gas-phase reaction Ru(EtCp)2 + SiH(NH2)3 → RuH(EtCp) + Si(NH2)3(cyclo[C(CH2CH3)CHCHCHCH]), second reactant: a molecular model of a hydride on nitride; surface modeled: silicon nitride by PW6B95-D3(BJ)//ωB97X-D3(BJ) (remark: not checked against measurements; the saddle lies below the separated products; another of the model's groups binds in the highest saddle, which may lie too low) -> enthalpic barrier at 298 K from infinitely separated reactants along the singlet reaction path 209.9 kJ/mol
MoOCl3 + H2O → Mo(OH)2Cl3 (addition, gas phase) by CCSD(T)//ωB97X-D3(BJ) (remark: not checked against measurements; its basis overbinds saddles with such heavy atoms, so the barrier is probably too low) -> ΔH‡ (298 K, doublet path, vs. separated reactants) 87.1 kJ/mol
gas-phase reaction SnMe3(OMe) → SnHMe3 + HCHO by PBE0-D3(BJ) (remark: not checked against measurements) -> single-step enthalpy barrier at 298 K 205.3 kJ/mol, entropy of activation at 298 K and 1 bar (one step) -14 J/(mol K)
the gas-phase reaction SrCp2 + NH3 → SrCp(NH2) + CpH by ωB97M(2)//ωB97M-V (remark: not checked against measurements; the saddle lies below the separated products; the barrier from the reactants' complex may be much higher) -> enthalpy of activation, ΔH‡, at T = 298 K for a single step, with separated reactants as the zero of enthalpy 96.7 kJ/mol
gas-phase reaction SiH3(NCO) → SiH2 + HNCO by PBE0-D3(BJ) (remark: not checked against measurements; the saddle lies below the separated products) -> single-step enthalpy barrier at 298 K 314.1 kJ/mol, entropy of activation at 298 K and 1 bar (one step) 2 J/(mol K)
gas-phase reaction GaEt3 + H2O → GaEt2(OH) + C2H6 by PBE0-D3(BJ) (remark: not checked against measurements; the barrier from the reactants' complex may be much higher) -> enthalpy of activation, ΔH‡, at T = 298 K for a single step, with separated reactants as the zero of enthalpy 34.2 kJ/mol, ΔS‡ (298 K, 1 bar), one step, relative to separated reactants -155 J/(mol K)
gas-phase reaction HCl + SiH(OSiH3)3 → H2 + SiCl(OSiH3)3, second reactant: a molecular model of a hydride; surface modeled: silica by CCSD(T)//ωB97X-D3(BJ) (remark: not checked against measurements) -> enthalpic barrier at 298 K from infinitely separated reactants along the singlet reaction path 139.9 kJ/mol
gas-phase conversion of Mo(N(CH3)2)4 to Mo(N(CH3)2)3(SiH3) by SiH4 with elimination of HN(CH3)2 by PW6B95-D3(BJ)//ωB97X-D3(BJ) (remark: not checked against measurements) -> enthalpy barrier at 298 K with respect to the free reactants on the triplet potential energy surface 137.6 kJ/mol